DFT results

NbNa3O8 (I-42m) by DFT (PBE) (remark: without LO-TO splitting) → top zone-centre optical mode 880 1/cm
SnHfO4 (P-4m2), on the lattice of HfTiO4 by CHGNet 0.3.0 (machine-learned potential) (remark: without LO-TO splitting) → top zone-centre optical mode 663 1/cm
Cu3Rh (Cmmm), -1.5% biaxial strain in the (001) plane by PET-OMAD-S (machine-learned potential) (remark: without LO-TO splitting) → top zone-centre optical mode 288 1/cm
ordered ZnSe0.5Te0.5 (P-4m2) by PET-MAD-S 1.6+D3(BJ) (machine-learned potential) (remark: without LO-TO splitting) → top zone-centre optical mode 202 1/cm
ordered InTe0.5Se0.25S0.25 (Cm) by PET-OMAD-S (machine-learned potential) (remark: without LO-TO splitting) → top zone-centre optical mode 284 1/cm
ordered Cd0.5Zn0.5S (P3m1), +1.5% uniaxial strain along [1-100] by DFT (PBE) (remark: without LO-TO splitting) → top zone-centre optical mode 308 1/cm
Ag2HgSiTe4 (I-42m) by PET-OMAD-S (machine-learned potential) (remark: without LO-TO splitting) → top zone-centre optical mode 338 1/cm
Mn2Co4GeSb (R-3m) by PET-OMat-S (machine-learned potential) (remark: without LO-TO splitting) → top zone-centre optical mode 253 1/cm